Computed values

KLiTiCrSe4 [P2/m] by HSE06 hybrid DFT -> largest single-site spin moment (m_max) 3.172 Bohr magnetons
TiIr2In intermetallic [P4/mmm], (110)-oriented surface, d_slab = 6.3 Å by r2SCAN meta-GGA -> surface formation energy 2.0 J m⁻²
La2Au6Al [P-3m1], neutral Au interstitial, 27-atom cell, from the pure elements by rMS-RPBEl (remark: doubtful: it includes the strain energy of another functional's geometry) -> defect formation energy 0.5 eV
yttrium rhodium arsenide YRh2As2 [P4/nmm], neutral rhodium self-interstitial (Rh_{i}), 30-site supercell by HSEsol -> DOS near E_F (about ±0.4 eV) 0.400 states/eV per atom
BaMg2Ga6 intermetallic [Immm], indium at the gallium position (InGa) (3-fold site), 1/24 substitution by r2SCAN meta-GGA -> ΔE_sub 0.5 eV
magnesium beryllium nickel oxide Mg5BeNiO8 [Immm] by HSE06 hybrid DFT -> B_0 161 GPa
BaNi2Ga2 intermetallic [I4/mmm], neutral nickel vacancy (VNi), 25-atom cell, chemical potentials of the pure elements by HSE06 hybrid DFT (remark: doubtful: it includes the strain energy of another functional's geometry) -> defect formation energy 0.1 eV
Co5BSi2 [I4/mcm], (101)-oriented surface, d_slab = 9.6 Å by r2SCAN meta-GGA -> work function φ 4.6 eV
beta-TeI [C2/m], sheet, 2 layers by HISS -> computed E_gap 1.9 eV [observed: bulk TeI (β, C2/m): band gap 0.78 eV (single crystal, thermal gap from conductivity, electrical conductivity vs temperature)]
MoPt2S5Te [Cm] by CAM-B3LYP -> computed E_gap 3.2 eV
barium europium titanium oxide Ba3EuTi4O10 [I4/mmm] by MACE-MPA-0 (machine-learned potential) -> E_f -3.0 eV atom⁻¹
Pt8Ag [P-31m] by SevenNet-l3i5 (machine-learned potential) -> elastic modulus C44 48.86 GPa, Poisson's ratio (Voigt–Reuss–Hill average) 0.380, polycrystalline longitudinal sound velocity 3.834 km/s, shear sound speed (polycrystalline) 1.688 km/s, θ_D from elastic constants 225.9 K
CaCo2B2N [I4/mmm], P substituting for N, 1 in 5 by HSE06 hybrid DFT -> DOS near E_F (about ±0.4 eV) 0.201 states/eV per atom, spin polarisation in the vicinity of the Fermi level 1.90 %, total magnetic moment per cell 7.445 Bohr magnetons, largest single-site spin moment (m_max) 1.213 Bohr magnetons
Li3CeSb2 [P-3m1], (10-10) surface, 3.9 Å film by PBEsol+SOC -> surface formation energy 1.0 J m⁻²
TiAg4 [I4/m], (100) surface, 12.8 Å film by DFT (PBEsol) -> work function φ 4.5 eV
RuNi4 [Immm], (001) surface, 12.4 Å film by r2SCAN meta-GGA -> mean nearest-neighbour distance 2.425 Å, extent of the slab's atomic coordinates along the surface normal 11.02 Å, shortest interatomic distance 2.392 Å
HgGeSe [P21/m] by DFT (PBEsol) -> volume 23 Å^3/atom
silver tricyanomethanide [Ima2] by HISS -> computed lowest direct band-gap energy E_dir 5.368 eV, harmonic average of the effective mass of holes over crystal directions 2.086 m0
Ti3Ir2NiInAl2 [Amm2], (010)-oriented surface, d_slab = 18.7 Å by HSE12s (remark: doubtful: it includes the strain energy of another functional's geometry) -> surface formation energy 3.0 J m⁻²
KSr2RuO5 [Immm], (010) surface, 12.2 Å film by DFT (PBEsol) (remark: not the ground state) -> net magnetization 0.3 μB/atom
TiCoNi2Al2 intermetallic [Cmmm], (010)-oriented surface, d_slab = 6.2 Å by HISS -> DOS near E_F (about ±0.2 eV) 0.406 states/eV per atom
Ti4AuAg intermetallic [P4/mmm], neutral gold vacancy (VAu), 24-site supercell by DFT (PBEsol) -> DOS near E_F (about ±0.4 eV) 0.859 states/eV per atom
In3AlAsSb3 [C2], neutral Al-on-As antisite, 48-atom cell by r2SCAN meta-GGA -> computed maximum gap around the Fermi energy 0.246 eV, computed energy gap between occupied and unoccupied states 0.000 eV
calcium magnesium fluoride CaMgF4 [C2/c], (110)-oriented surface, d_slab = 9.6 Å by HSE06 hybrid DFT -> computed lowest direct band-gap energy E_dir 7.911 eV